transition state for diffusion of N into the Al-terminated γ-TiAl(110) surface, indices of the four-atom cell, the most weakly bound atom of an adsorbed layer of 4.4 N atoms/nm² (3 per cell), with the others left on the surface, between its most stable site up to 2.15 Å deep and that 2.15 to 5 Å deep
functional: rev-vdW-DF2
ν_⊥(N) (lower of two modes perpendicular to the path, fixed host): 493 cm⁻¹
N local vibrational mode (LVM) frequency, higher of two normal to the migration path, host frozen: 563 cm⁻¹

bare monoclinic ZrO2(001), surface Zr atom (bonded to 6 O, and to O of the adsorbate; 1.1 Å below the adsorbate-free surface's top heavy atom) beside reacted MeOH (split into CH3O (on Zr) and H (on O)), coverage 0.93 per nm²
functional: r²SCAN ΔSCF on r²SCAN+rVV10 geometries
remark: its lab check passed, but had no case like this; the surface is metastable, as it has a lower form; other products may be lower; less sure for a transition metal in a compound
binding energy offset of the zirconium 3d5/2 photoemission peak from the substrate's own peak: 0.34 eV
Zr 3d5/2 initial-state shift vs. the substrate line: 0.24 eV
final-state contribution to the Zr 3d5/2 core-level shift relative to the substrate peak: 0.10 eV

amorphous GaZnO_x (Ga/Zn = 1/5), O atom (bonded to 3 Zn; 3.28 Å from the defect) at interstitial H (charge +1; as a hydroxyl; nearest metals Ga at 2.4 Å, Zn at 2.4 Å, Zn at 2.5 Å, Ga at 2.6 Å and Zn at 2.7 Å)
functional: HSE06 on r²SCAN geometries
remark: such values missed their lab check; a learned potential made the glass
electric quadrupole coupling constant C_Q of the O-17 nucleus: 3.62 MHz

Ir (Fm-3m), brittle cleavage along a (111) sheet of In solutes occupying Ir lattice sites, Γ_In = 3.91 nm⁻² (1 per 4 primitive 2D cells), cell charge q = 0, cleaved between atomic planes spaced by 2.22 Å
functional: RPBE on rescaled r²SCAN geometries
remark: the same calculation in r2SCAN missed its lab check
segregation energy per In atom from the bulk to the relaxed fracture surface (negative for an embrittler): -1.55 eV
change in relaxed work of separation ΔW_sep/W_sep,0 relative to the pure crystal: -22.8 %

sapphire (Al2O3), P_{i}
functional: DFT-HSE06
remark: a lower state may be missing; the guest may have taken a host atom's site; this method missed its lab check
q_min (lowest stable charge state): -3 e

amorphous SiO2 of ordinary density, built by bond switching, reaction Si-O + HCl → Si-Cl + H-O of one molecule with one Si-O bond, at one 1.62 Å bond picked for a low transition state, with the attacked Si bonded to 4 O, and the leaving O to 2 Si at an angle of 122° to the bond
functional: PBE0-D3(BJ) on r²SCAN+rVV10 geometries
remark: barely checked against measurements; the glass is a bond-switching model; probably about 0.2 eV too low, to judge by coupled cluster on molecules; the attacked bond doesn't fully break
transition-state energy relative to the gas-phase molecule and pristine glass: 0.54 eV
reaction barrier measured from the molecule's most stable state beside the bond: 0.62 eV

AlClI2_ads → AlClI_ads + I_ads on aluminum-terminated Ni2Al3(10-11)
functional: optB88-vdW//rev-vdW-DF2
remark: the same calculation in rev-vdW-DF2 missed its lab check
activation energy from the adsorbed reactant: 0.26 eV
E_a,app (from the gas-phase reactant): -2.67 eV

h-BN (P6_3/mmc), C_{N}–H_{i} center, experimental lattice constants, -1 charge state, S = 1/2, approximate C_3v symmetry
functional: DD-PBE0 on HSE06 geometries
remark: this charge is never the stable one
net spin magnetization summed over all B sites: 0.65 electrons
net spin magnetization summed over all C sites: 0.08 electrons
net spin magnetization summed over all H sites: 0.19 electrons
net spin magnetization summed over all N sites: 0.09 electrons

clean (110) surface of tantalum, N atom (bonded to 5 Ta of the surface) of adsorbed atomic N, coverage 0.81 × 10¹⁴ cm⁻²
functional: PBEsol ΔSCF on r²SCAN+rVV10 geometries
N 1s binding energy (referenced to the Fermi level, calibrated to one measured line): 397.41 eV

CdSe (P6_3mc), wurtzite-type, sheared along [2-1-10] on (0001) with the remaining stresses relaxed to zero
functional: DFT-r2SCAN
remark: on a k-mesh that may miss the band edges
calculated bandgap under a shear strain of 0%: 1.09 eV
calculated bandgap under a shear strain of 1.4%: 1.08 eV
calculated bandgap under a shear strain of 3.5%: 1.04 eV
calculated bandgap under a shear strain of 7%: 0.98 eV
calculated bandgap under a shear strain of 10.5%: 0.91 eV
calculated bandgap under a shear strain of 14%: 0.85 eV

4H-SiC (P63mc) with Cd on 2.78% of the Si sites (1.3×10²¹ cm⁻³), periodic array of neutral dopants, site beside 4 C (hexagonal), at the undoped r2SCAN lattice, site symmetry 3m, no spin-orbit coupling
functional: DFT-r2SCAN
remark: not checked against measurements; another form is close in energy, and other methods may prefer it; the valence band edge is ill-defined
dopant-induced shift ΔE of the lowest-lying sublevel of the majority-spin valence-band edge: -0.227 eV
spectral weight, lowest split VBM level (majority spin): 58 %
energy shift on doping of the second-lowest component of the split valence band maximum in the majority-spin channel: 0.327 eV
share of the valence-band-edge spectral weight in its second-lowest split component (majority spin): 37 %

amorphous multicomponent oxide with In, Ga and Zn cations in a mole ratio of 1:1:2, In atom (with a share of the trapped electrons; neighbours O at 2.17, 2.18, 2.50 and 2.53 Å; nearest metal Zn at 2.66 Å; 1.79 Å from the defect) at an O vacancy holding one H (charge -1; as H on metal; the missing O was bonded to 1 In and 3 Zn; nearest metals Zn at 1.7 Å, In at 1.8 Å, Zn at 2.2 Å, Zn at 2.5 Å and Zn at 3.5 Å)
functional: LAK ΔSCF on r²SCAN geometries
remark: not checked against measurements; a learned potential made the glass; it may ionize in a larger cell; metals trap two of the electrons, and in HSE06 such forms are almost never as stable as charge +1; without the cell's charged background, about 0.2 eV higher per unit of positive charge
core-electron binding energy shift ΔCEBE of In 3d from the In mean in the defect-free film: -0.83 eV

surface of amorphous InGaZnO4, initially bare, with 3.4 HF per nm² added, recoil ejection of F from the surface, 6.529 eV primary knock-on atom F, 0.90 Å deeper than the outermost atom, 1 F–In bond to the slab, directed along the normal toward vacuum, 1.16 nm² cell, 0 K, one simulation
functional: r²SCAN molecular dynamics
remark: the fragment may still share charge with the slab where its flight was stopped; a learned potential made the glass
F rise (t = 62.66 fs): 3.53 Å
F rise (t = 76.16 fs): 4.05 Å

bixbyite Sc2O3, Zr_{Sc}–Zr_{Sc} center, net charge -2, at the Sc lattice position having 6 O atoms 2.08 to 2.16 Å away
functional: DFT-r2SCAN
Bader charge on a single Sc atom at 3.0 Å from the defect centre: 1.90 e
Bader charge on a single O atom at 3.2 Å from the defect centre: -1.39 e
Bader charge on a single Sc atom at 3.2 Å from the defect centre: 2.05 e
Bader charge on a single O atom at 3.6 Å from the defect centre: -1.38 e
Bader charge on a single Sc atom at 3.6 Å from the defect centre: 2.02 e
Bader charge on a single Sc atom at 3.7 Å from the defect centre: 2.02 e

HCO on Rh(111) at an initial Cp coverage of 1.3 nm⁻², slab area 1.57 × 10⁻¹⁴ cm² per cell
functional: rev-vdW-DF2
nearest-neighbour C_ads–Rh_surf distance: 2.07 Å
nearest-neighbour O_ads–Rh_surf distance: 2.10 Å
C–H bond length in the adsorbate: 1.11 Å
C–O bond length in the adsorbate: 1.30 Å

aqueous species TiCl3(OH)2(H2O)²⁻, spin-1/2, in a distorted octahedral environment
functional: ωB97M-V/SMD//B3LYP-D4 with no outer waters
orbital energy of the HOMO: -7.461 eV
LUMO eigenvalue (state may have diffuse character): 0.678 eV
implicit-solvent free energy of solvation: -774.4 kJ/mol
dipole moment relative to the centre of mass: 7.40 D